WMoPt2 (space group Pmmm) by DFT-LDA → formation energy -0.3 eV atom⁻¹
Au2N2C2SO (space group Pm, No. 6) by rVV10 (remark: doubtful) → b-axis lattice constant 6.556 Å, cell parameter along the c axis 6.446 Å
CsSrTlCl6 (space group P312, No. 149) by HSE06 hybrid DFT → calculated bandgap energy 3.8 eV
MgZrIrCo (space group F-43m), +1.5% biaxial strain in the (110) plane by MACE-MPA-0 (machine-learned potential) → atomic volume 16 A^3/atom
D03-ordered triiron aluminide, (001) plane strained biaxially by -1% by r2SCAN meta-GGA (remark: without LO-TO splitting) → highest phonon wavenumber at q = 0 (without LO–TO splitting) 361 1/cm
InAl3P3Bi (space group P3m1, No. 156) by N12 → atomic volume 24 A^3/atom
TiSi3C4 (space group P3m1) by HSE06 hybrid DFT → calculated minimum direct energy gap 2.183 eV
TiTa2VC3 (space group R3m, No. 160) by DFT (PBEsol) (remark: without LO-TO splitting) → highest phonon wavenumber at q = 0 (without LO–TO splitting) 719 1/cm
Sc3CuO6 (space group P-1, No. 2), (010) plane strained biaxially by -1.5% by DD-r2SCANH → calculated bandgap energy 2.5 eV
Pd3Zn (space group P-6m2, No. 187), lattice fixed to that of Cu3Zn by rSCAN → average DOS within approximately ±0.2 eV of the Fermi level 0.674 states/eV per atom, mean Fermi velocity ⟨v_F⟩ 5.045 10⁵ m/s
Al3AsSb2 (space group Imm2), at 1.5 GPa by PET-OMat-S (machine-learned potential) → atomic volume 27 A^3/atom
La2AlSn (space group Amm2, No. 38) by HSE06 hybrid DFT → frequency of the lowest Γ-point optical mode (negative values denote imaginary frequencies) 90.38 1/cm